{"compound": "trigonal HfTi2Se6 (hafnium titanium selenide)", "space_group": "P-31m", "system": "free-standing 2D crystal, thickness of 2 layers", "method": "HSE06+D3(BJ)", "valence band maximum below the vacuum level [eV]": 5.60}